1. low-cristobalite SiO2 (101) facet terminated by single silanols at 4.9/nm², Hf atom (in C6H16HfN2; bonded to 2 N, and to 2 O of the surface) of the adsorbed product of the step O-Hf(NEtMe)3* + H → O-Hf(NEtMe)2* + HNEtMe (earlier: Hf(NEtMe)4 binds at O-H and loses NEtMe as HNEtMe), coverage 0.61 per nm²: PBEsol ΔSCF on r2SCAN+rVV10 geometries (remark: not checked against measurements; the product may have lower forms; about the mean of a spin-split line; less sure for a transition metal in a compound) core-level Hf 4f7/2 binding-energy shift (relative to Hf bonded to 4 N in gaseous Hf(NEtMe)4) 0.85 eV
2. one H atom captured in an O vacancy in a-InGaZnO_x (In:Ga:Zn = 1:2:1), mean over 4 sites with 1 In + 1 Ga + 1 Zn around the site: HSE06 (remark: a learned potential made the glass; not checked against measurements; the RPA puts such levels lower in energy; some of its traps are shallow in r2SCAN, and may ionise in a larger cell) transition level below conduction band (+1/-1) -0.54 eV, transition level below conduction band (+1/-1, after any downhill hop at each charge) -0.54 eV
3. Y_Hf + V_O complex at the (100)-plane 180° domain wall in Pca2₁ orthorhombic HfO2, with the tetragonal pattern kept and the polar layers in register, charge +1, defect at (0, 0, 0) and (0.25, -0.25, 0.25) of the non-polar parent's cell, 3-fold O site, one defect per 51 Å² of wall, wall moving with oxygen staying in its cation tetrahedron: r2SCAN+rVV10 (remark: not checked against measurements; depends on the cell's width) barrier for the same area of wall without the defect 0.308 eV
4. clean tungsten (110) surface, trimethylaluminium adsorbed on a full inhibitor layer of bis(dimethylamino)dimethylsilane (bound by SiMe2(NMe2)2 → SiC4H12N* + C2H6N*; 1.3 per nm²), 1.48 nm² cell: optB88-vdW//r2SCAN+rVV10 (remark: not checked against measurements) molecular adsorption energy (negative if bound) -0.59 eV
5. a-In–Ga–Zn–O with cation ratio In:Ga:Zn = 10:1:1, In atom (bonded to 5 O; 2.79 Å from the defect) at an O vacancy holding one H (charge -1; as H on metal; the missing O was bonded to 3 In; nearest metals Ga at 1.6 Å, In at 2.1 Å, In at 2.1 Å, In at 2.2 Å and In at 3.9 Å): r2SCAN (remark: such values missed their lab check, which had only other elements; a learned potential made the glass; it may ionize in a larger cell; metals trap two of the electrons, and in HSE06 such forms are almost never as stable as charge +1) quadrupole coupling C_Q of ¹¹⁵In -173 MHz, field-gradient asymmetry η 0.12
6. hexagonal zirconium ruthenium phosphide, r2SCAN structure: r2SCAN + Boltzmann transport with a constant mean free path (remark: this method missed its lab check; a component's sign depends on the scattering that is assumed; so anisotropic that a polycrystal's value can lie far from the mean) ordinary weak-field Hall coefficient at 295 K (negative if electron-like) (field along a) 0.133 ×10⁻¹⁰ m³/C, ordinary weak-field Hall coefficient at 295 K (negative if electron-like) (field along c) 20.0 ×10⁻¹⁰ m³/C, ordinary weak-field Hall coefficient at 295 K (negative if electron-like) (averaged over directions) 6.76 ×10⁻¹⁰ m³/C
7. gas-phase dissociative ionization e⁻ + WO2(OH)(OtBu) → WO(OH)(OtBu) + O⁺ + 2 e⁻: r2SCAN-D4//ωB97X-D3(BJ) (remark: not checked against measurements) thermochemical threshold energy at 0 K 21.03 eV
8. a free-standing (110) film of 2 cation layers cut from polar orthorhombic (Pmn21) HfO2, indexed on a 3.4 × 5.1 × 3.8 Å cell, bare: r2SCAN+rVV10 (remark: not checked against measurements) mean bond length in cation layer 1 (counted from the surface, mean of both faces) 2.110 Å
9. the reaction CH3C(O)CH2O* + O* → CH2C(O)CH2O* + OH* on Cu(111): r2SCAN+rVV10//rev-vdW-DF2 (remark: not checked against measurements) reaction energy (each species adsorbed separately) -0.28 eV
10. bare α-Al2O3(0001), surface Al atom (bonded to 3 O, and to N of the adsorbate; 0.3 Å above the adsorbate-free surface's top heavy atom; one of 3 alike) beside intact adsorbed Hf(NEtMe)4, coverage 0.73 per nm²: HSE06 ΔSCF on r2SCAN+rVV10 geometries (remark: its lab check passed, but had no case like this) core-level Al 2p3/2 binding-energy shift (relative to the substrate's own line) -0.64 eV
11. Si3N4 on the polar faces of Al0.25Ga0.75N, N atom (bonded to 1 Si at 1.84 Å, 1 Al at 1.91 Å and 2 Ga at 1.98 to 2.06 Å; 5.1 Å from the defect's centre; 0.7 Å into the Al0.25Ga0.75N from the interface at the N face (000-1) of Al0.25Ga0.75N) at an N vacancy (charge +3; 1.8 Å into the amorphous Si3N4 from the interface at the N face (000-1) of Al0.25Ga0.75N) in a stack: PBEsol ΔSCF on HSE06 geometries (remark: atoms' shifts narrowly missed their lab check; one small model of the interface) core-level N 1s binding-energy shift (relative to the same atom without the defect) 2.52 eV, initial-state part of the N 1s shift (relative to the same atom without the defect) 2.57 eV, final-state (screening) part of the N 1s shift (relative to the same atom without the defect) -0.05 eV
12. gas-phase dissociative electron attachment e⁻ + GeF4(NHMe2) → GeF3(NHMe2) + F⁻: ωB97M-V//ωB97X-D3(BJ) (remark: not checked against measurements) thermochemical threshold energy at 0 K 1.95 eV
13. H loss from cyclo[C(CHCH3)CHCHCHCH]* to the surface, giving cyclo[C(CHCH2)CHCHCHCH]* + H*, on Al/Co-terminated CoAl(110): harmonic transition-state theory on rev-vdW-DF2 (remark: this method missed its lab check on barriers) log10 of the forward rate constant in s⁻¹ (200 °C) 10.9, log10 of the forward rate constant in s⁻¹ (300 °C) 11.1, log10 of the forward rate constant in s⁻¹ (400 °C) 11.3, log10 of the backward rate constant in s⁻¹ (300 °C, per site at unit coverages) 5.6, log10 of the reaction probability per collision from the gas (300 °C) 0.0
14. gaseous Si(NHMe), name: (methylamido)silicon: binary-encounter-Bethe (BEB) theory on Hartree-Fock orbitals with an ωB97M-V threshold (remark: not checked against measurements) total electron-impact ionization cross section at 50 eV 9.03 Å², total electron-impact ionization cross section at 70 eV 9.13 Å², total electron-impact ionization cross section at 100 eV 8.57 Å², total electron-impact ionization cross section at 200 eV 6.50 Å², total electron-impact ionization cross section at 500 eV 3.69 Å², total electron-impact ionization cross section at 1000 eV 2.21 Å²
15. MoSi2(10-11) surface reaction SiH2* → SiH* + H* (hexagonal crystal structure, Si-terminated slab): harmonic transition-state theory on RPBE//rev-vdW-DF2 (remark: no saddle was found on the path) log10 of the forward rate constant in s⁻¹ (200 °C) 13.0, log10 of the forward rate constant in s⁻¹ (300 °C) 13.1, log10 of the forward rate constant in s⁻¹ (400 °C) 13.1, log10 of the backward rate constant in s⁻¹ (300 °C, per site at unit coverages) 8.6
16. native copper oxide modeled as Cu2O(100) with 5.6 bridging OH nm⁻², reaction C6H11O* + H* → C6H12O at a full inhibitor layer of 3-hexyne (bound by hexyne + H* → C6H11*; 2.8 per nm²), 1.43 nm² cell: optB88-vdW//r2SCAN+rVV10 (remark: r2SCAN+rVV10 missed its lab check on layers' densities and losses) activation barrier 1.44 eV, reaction energy (to the adsorbed products) 1.42 eV, reaction energy (to the separated products) 2.96 eV, desorption energy of the gaseous product 1.55 eV
17. 4H-silicon carbide, N_C–N_C pair, 4H polytype, charge 0, Cs symmetry, atom: the defect's N with the longer distance to its nearest Si, with 4 Si as neighbours: r2SCAN on-site force constant (stiffest axis, with all other atoms held) 23.1 eV/Å², on-site force constant (middle axis, with all other atoms held) 19.9 eV/Å², on-site force constant (softest axis, with all other atoms held) 10.8 eV/Å²
18. gas-phase reaction VOCl3 + HF → VOFCl2 + HCl: ωB97M-V//PBE0-D3(BJ) in PySCF (remark: not checked against measurements; the barrier from the reactants' complex may be much higher) activation enthalpy at 298 K (one step, from separated reactants) 45.3 kJ/mol
19. amorphous InZnO_x (In/Zn = 5/1), O atom (bonded to 3 In; to 4 In without the defect; 3.75 Å from the defect) at an O vacancy (charge +2; the missing O was bonded to 3 In and 1 Zn; nearest metals Zn at 2.5 Å, In at 2.6 Å, In at 2.7 Å, In at 2.7 Å and In at 3.0 Å): r2SCAN (remark: not checked against measurements; a learned potential made the glass; without the cell's charged background, about 0.2 eV higher per unit of positive charge; with the core hole its sign may differ) initial-state O 1s binding-energy shift (relative to its element's mean in the defect-free film) 0.41 eV, initial-state O 1s binding-energy shift (relative to the same atom without the defect) 0.20 eV
20. a-Ta2O5 with a surface OH coverage of 4.7 per nm², reaction O-H* + hexyne → O-(hexyne·H)* (hexyne = 3-hexyne), 1.27 nm² cell: optB88-vdW//r2SCAN+rVV10 (remark: r2SCAN+rVV10 missed its lab check on barriers; a lower path may exist; one patch of a glass that a learned potential made; the saddle may be that of another motion; the slab has a lower form) activation barrier (from the adsorbed state) 1.42 eV, transition-state energy (relative to the separated reactants) 0.32 eV
21. the sublimation 1/2 In2(C7H13N2)2(Me)4(s) → InC9H19N2(g) (C7H13N2 has SMILES CC(C)[N-]C1=NCCC1), molecular crystal, space group P21/c, 2 formula units per primitive cell, hypothetical packing copied from the Al analogue: rev-vdW-DF2 (remark: this method missed its lab check on differences between like compounds; the real compound may be bridged, and far less volatile; this functional's sublimation energies depend on the pseudopotentials) static sublimation energy (no vibrations) 111.4 kJ/mol, sublimation enthalpy at 298 K (estimated as the static energy minus 2RT) 106.4 kJ/mol
22. iridium monosilicide (IrSi) (Pnma), vacancies created by randomly removing Ir atoms, 12.0 per 100 lattice sites, or 24% of the Ir sites: r2SCAN on PBEsol geometries (remark: a cell changed shape, which a film might not allow) rough share of the projected density of states at the Fermi level (on Si) 16 %, rough share of the projected density of states at the Fermi level (on Ir) 84 %
23. diamond cubic Si (Fd-3m), Pt on Si's site, in its lowest form at each charge: r2SCAN relaxation volume (charge +2, Fermi level at the valence band top) -0.6 Å³, relaxation volume (charge +2, Fermi level at the conduction band bottom) -6.3 Å³, slope of the formation energy with tensile biaxial strain in the (001) plane (charge +2, Fermi level at the valence band top) 5 meV/%, slope of the formation energy with tensile strain under uniaxial stress along [110] (charge +2, Fermi level at the valence band top) 2 meV/%
24. gas-phase DEA channel (NbCl5)2 + e⁻ → NbCl5⁻ + NbCl5: B2GP-PLYP-D3(BJ)//ωB97X-D3(BJ) (remark: not checked against measurements) thermochemical threshold energy at 0 K -2.21 eV
25. RuI3 on CsCl-type RuSi(110) terminated by both Ru and Si: detailed balance with unit sticking on rev-vdW-DF2 (remark: this method missed its lab check on binding energies) log10 of the desorption rate constant in s⁻¹ (200 °C) -38.2, log10 of the desorption rate constant in s⁻¹ (300 °C) -28.2, log10 of the desorption rate constant in s⁻¹ (400 °C) -21.2
26. TaC (B1) Σ3(22-1)/(001)[1-10] ATGB: r2SCAN (remark: not checked against measurements; may not be converged) work of separation 3.37 J/m²
27. Al(acac)(CH3)2/Ni(111), acac: acetylacetonate: r2SCAN+rVV10//rev-vdW-DF2 (remark: the same calculation in rev-vdW-DF2 missed its lab check on binding energies; some starts fell apart, so it may be short-lived) harmonic free energy of adsorption at 10 Pa (200 °C) -0.37 eV, harmonic free energy of adsorption at 10 Pa (300 °C) -0.04 eV, harmonic free energy of adsorption at 10 Pa (400 °C) 0.29 eV
28. one O atom replacing one Al atom 1.1 Å under the Al-terminated (110) face of Al3Ta, O relaxes off the site: RPBE on rescaled rev-vdW-DF2 geometries (remark: the same calculation in rev-vdW-DF2 missed its lab check on pure metals; metastable, as a structure with a displaced host atom lies lower) substitution energy (O taken from gaseous H2O minus H2, Al returned to solid Al) 1.35 eV, segregation energy (from the like site 4.0 Å deep, negative if this site is favored) -1.02 eV
29. the aqueous cleavage of the Si-O bond of SiF3-OB(OH)3⁻ (a cluster model of borosilicate glass) by F⁻, 3 further explicit waters, etchant at 1 mol/L, associative path: r2SCAN-D4/SMD//B3LYP-D4 (remark: this method missed its lab check; continuum solvation is poor at so high a charge) Gibbs energy of the reactant complex relative to the separated reactants (25 °C) 28.9 kJ/mol, Gibbs energy of the first transition state relative to the separated reactants (Si-F forms, 25 °C) 34.1 kJ/mol, Gibbs energy of the first intermediate relative to the separated reactants (adduct, 25 °C) -5.9 kJ/mol, Gibbs energy of the second transition state relative to the separated reactants (Si-O forms, 25 °C) 25.4 kJ/mol, Gibbs energy of the second intermediate relative to the separated reactants (adduct, 25 °C) 7.2 kJ/mol, Gibbs energy of the third transition state relative to the separated reactants (2 H transfers, 25 °C) 29.2 kJ/mol
30. adsorbed SiCl2CH3 on Co/Si-terminated CoSi(100): r2SCAN+rVV10//rev-vdW-DF2 (remark: the same calculation in rev-vdW-DF2 missed its lab check; the slab's lower magnetic state isn't used) formation energy (against CH4(g), SiH4(g), HCl(g) and H2(g)) -2.96 eV
31. Y in place of Hf paired with a vacancy of O at the head-to-tail 90° domain wall on (011) in polar orthorhombic (Pca21) Hf0.5Zr0.5O2, a twin that exchanges b and c, by the operation (a,c,b), cations ordered in planes that alternate along a, charge +1, defect at (0, 0, 0) and (0.25, -0.25, -0.25) of the non-polar parent's cell, 3-fold O site, one defect per 75 Å² of wall: r2SCAN+rVV10 (remark: not checked against measurements; the periodic cell distorts the wall's potential step; the wall slides freely from some places; uncorrected for its images' field, which can attract the wall) binding energy to the wall (positive if they attract) 0.635 eV
32. a shorted capacitor of polar (Pca21) Hf0.5Zr0.5O2 (001) between Mo(110) electrodes, 8 cation planes thick, ordered alloy, bcc Mo strained to fit the film, abrupt single-domain model, polarization counted from cubic fluorite, with 1/2 O removed and 1/2 F added for each outermost cation at its top interface, polarized away from the top interface, at the interface that the polarization points away from: r2SCAN+rVV10 (remark: not checked against measurements) areal density of contacts from the film's O to the electrode's Mo 8.8 per nm², shortest length of contacts from the film's O to the electrode's Mo 2.11 Å, mean length of contacts from the film's O to the electrode's Mo 2.22 Å, areal density of contacts from the film's F to the electrode's Mo 5.0 per nm², shortest length of contacts from the film's F to the electrode's Mo 2.18 Å, mean length of contacts from the film's F to the electrode's Mo 2.25 Å